Computed values

Within r²SCAN, the (010) surface of Ga3Al2As4Sb (space group Imm2) (8.3 Å film) is found to have a conduction band minimum below the vacuum level of 3.97 eV. The (11-20) surface of Si2CGe (space group P3m1) (3.4 Å film) was studied in PBEsol, where its conduction band minimum below the vacuum level equals 4.29 eV. Within HSE06@PBE, the (110) surface plane of stishovite (silicon(IV) oxide) (space group P42/mnm, no. 136) (11.9 Å film) is found to have a conduction band minimum below the vacuum level of 3.36 eV. When SiO2 (amorphous) is measured, the electron affinity is 0.9 eV (298 K). Within PBE, the (001) surface plane of elemental silicon (9.5 Å film, hydrogen-capped) is found to have a conduction band minimum below the vacuum level of 3.79 eV. The (11-20) surface plane of rhombohedral BiGaO3 (space group R3c, no. 161) (8.3 Å film) was studied in PBEsol, where its conduction band minimum below the vacuum level equals 4.16 eV. The (010) surface of In2GaAs2Sb (space group Cm) (4.3 Å film) was studied in r²SCAN, where its conduction band minimum below the vacuum level equals 3.64 eV. Within LDA, the (100) surface of CdHgS2 (space group Pca21) (10.8 Å film) is found to have a conduction band minimum below the vacuum level of 5.04 eV. The (11-20) surface plane of rhombohedral CaGa2As2 (space group R-3m, no. 166) (4.0 Å film) was studied in rev-vdW-DF2, where its conduction band minimum below the vacuum level equals 3.26 eV. Within WC, the (11-20) surface plane of rhombohedral CdSiN2 (space group R3m, no. 160) (6.3 Å film) is found to have a conduction band minimum below the vacuum level of 4.44 eV. Within PBEsol, the (11-20) surface plane of rhombohedral ordered Mg0.2Zn0.8S0.2Se0.8 (space group R3m, no. 160) (6.0 Å film) is found to have a conduction band minimum below the vacuum level of 3.61 eV. The (10-10) surface plane of rhombohedral thallium bismuth ditelluride (space group R-3m, no. 166) (5.3 Å film) was studied in HSE03, where its conduction band minimum below the vacuum level equals 4.65 eV. Within LDA, a 2D slab of monoclinic SnSSe (space group C2/m, no. 12) (2 layers) is found to have a conduction band minimum below the vacuum level of 5.42 eV. Within revPBE, the (11-20) surface of CaAl2PbSi (space group P3m1) (8.7 Å film) is found to have a conduction band minimum below the vacuum level of 3.10 eV. Within PBE0@PBE, a 2D slab of 2H-WSSe (space group P63mc, no. 186) (3 layers) (remark: doubtful) is found to have a conduction band minimum below the vacuum level of 4.70 eV. The (100) surface of InAlO3 (space group C2/m) (12.8 Å film) was studied in PBEsol+D3(BJ), where its conduction band minimum below the vacuum level equals 4.41 eV. A 2D slab of trigonal WSeTe (space group P-3m1, no. 164) (2 layers) was studied in PBE, where its conduction band minimum below the vacuum level equals 3.99 eV. Within WC, a substitutional phosphorus dopant (P_C) in a sheet of carbon (1 in 32) is found to have a conduction band minimum below the vacuum level of 4.28 eV. Within PBE+D3, the (110) surface plane of cubic ordered K0.5Rb0.5Au (space group Fm-3m, no. 225) (5.8 Å film) is found to have a conduction band minimum below the vacuum level of 1.82 eV. Within optB88-vdW, the (010) surface of InGa2P3 (space group Imm2) (17.7 Å film) is found to have a conduction band minimum below the vacuum level of 4.39 eV. The (100) surface plane of orthorhombic NaBiSSe (space group Pmn21, no. 31) (6.3 Å film) was studied in PBE, where its conduction band minimum below the vacuum level equals 3.35 eV. Within rev-vdW-DF2, a 2D slab of monoclinic MoSSe (space group Cm, no. 8) (2 layers) (remark: doubtful) is found to have a conduction band minimum below the vacuum level of 4.37 eV. The (11-20) surface of BaCuP (space group P63/mmc) (4.1 Å film) was studied in LDA, where its conduction band minimum below the vacuum level equals 2.27 eV. Within PBE, the (100) surface plane of CsGaS2-mC16 (10.7 Å film) is found to have a conduction band minimum below the vacuum level of 2.48 eV. Within PBEsol, the (001) surface plane of baddeleyite-type TaNO (10.2 Å film) is found to have a conduction band minimum below the vacuum level of 5.19 eV. The (100) surface of ZrO2 (space group Pca21) (5.3 Å film) was studied in PBEsol, where its conduction band minimum below the vacuum level equals 3.75 eV. Experiment gives ZrO2 (phase not stated) an electron affinity of 2.07 eV. Within PBE, the (100) surface plane of tetragonal potassium aluminium tetrafluoride (space group I-4m2, no. 119) (14.6 Å film) is found to have a conduction band minimum below the vacuum level of 2.76 eV. The (10-10) surface plane of wurtzite aluminum monophosphide (space group P63mc, no. 186) (16.7 Å film) was studied in HSE06@PBE, where its conduction band minimum below the vacuum level equals 3.60 eV. A 2D slab of orthorhombic ordered Sn0.5Ge0.5S (space group Pmc21, no. 26) (2 layers) was studied in rev-vdW-DF2 (remark: doubtful), where its conduction band minimum below the vacuum level equals 3.32 eV. Within r²SCAN, the (11-20) surface plane of trigonal Al2NP (space group P3m1, no. 156) (3.5 Å film) is found to have a conduction band minimum below the vacuum level of 2.89 eV. A (001) thin film of hafnium(IV) oxide (about 10 Å thick) was studied in LDA, where its conduction band minimum below the vacuum level equals 4.08 eV. The (0001) surface plane of beta-trigermanium tetranitride (7.8 Å film) was studied in revTPSS, where its conduction band minimum below the vacuum level equals 5.23 eV. The (100) surface plane of orthorhombic ordered PbS0.5Se0.5 (space group Pmmn, no. 59) (8.6 Å film) was studied in WC, where its conduction band minimum below the vacuum level equals 3.50 eV.